Simulation summary

compound	symmetry	functional	result	experimental value
rock-salt CaO	-	r²SCAN	density 3.38 g/cm³; energy above competing phases -965 meV/atom; cohesive energy 5.68 eV/atom	density 3.32 g/cm³ (lime, cubic), cohesive energy 5.46 eV per atom (atomization enthalpy at 298 K, from measured heats, thermochemical cycle)
orthorhombic W3O13P2	Amm2	r2SCAN+rVV10	density 5.51 g/cm³; energy above competing phases 35 meV/atom; cohesive energy 6.17 eV/atom; states at Fermi level 0.14 per eV per atom	-
trigonal Ta3B2S3	P3m1	r²SCAN	density 9.27 g/cm³; energy above competing phases 69 meV/atom; cohesive energy 6.64 eV/atom; states at Fermi level 0.20 per eV per atom	-
monoclinic HgCsSb	C2/m	r2SCAN+rVV10	density 5.62 g/cm³; energy above competing phases 107 meV/atom; cohesive energy 1.80 eV/atom	-
orthorhombic SnIn3ZnP5	C222	r²SCAN	density 4.64 g/cm³; energy above competing phases 8 meV/atom; cohesive energy 3.21 eV/atom	-
hexagonal Sn4Li	P-6m2	r²SCAN	density 6.37 g/cm³; energy above competing phases 139 meV/atom; cohesive energy 2.92 eV/atom; states at Fermi level 0.48 per eV per atom	-
Sm3Au3Bi4	I-43d	r²SCAN	density 11.77 g/cm³; energy above competing phases -41 meV/atom	-
orthorhombic Zn2BaSe3	Pmn2_1	r2SCAN+rVV10	density 5.13 g/cm³; energy above competing phases 141 meV/atom; cohesive energy 3.50 eV/atom	-
hexagonal ScCaB4	P6/mmm	r²SCAN	density 3.21 g/cm³; cohesive energy 5.71 eV/atom; states at Fermi level 0.181 per eV per atom	-
orthorhombic GaYBa2	Cmcm	r²SCAN	density 4.04 g/cm³; cohesive energy 3.07 eV/atom; states at Fermi level 0.44 per eV per atom	-
CuTe2	Pa-3	LDA	density 7.89 g/cm³; energy above competing phases 25 meV/atom; states at Fermi level 0.54 per eV per atom	-
monoclinic AlSrLiSb2	P2/m	r²SCAN	density 4.32 g/cm³; energy above competing phases -16 meV/atom; cohesive energy 3.22 eV/atom	-
Ge4SeS7	Cc	optB86b-vdW	density 3.26 g/cm³	-
orthorhombic Pd2Rb4PoSe2S	Pmma	vdW-DF3-opt2	density 5.29 g/cm³; energy above competing phases 19 meV/atom	-
trigonal Ca7Sr4Li2Si4S14	P-3m1	r2SCAN+rVV10	density 2.80 g/cm³; energy above competing phases 61 meV/atom; cohesive energy 4.82 eV/atom	-
cubic Cd4Hg4PoTe7	F-43m	r2SCAN+rVV10	density 6.97 g/cm³; energy above competing phases 18 meV/atom; cohesive energy 2.07 eV/atom	-